{"formula": "rock-salt lead monoselenide", "sg": "#225", "xc": "r²SCAN", "bulk modulus [GPa]": 54, "lab value": "bulk modulus = 48.5 GPa"}
{"formula": "trirutile zinc tantalate", "xc": "GGA-PBE", "calculated smallest direct gap [eV]": 2.860, "lab value": "ZnTa2O6 (Pbcn): band gap = 4.36 eV"}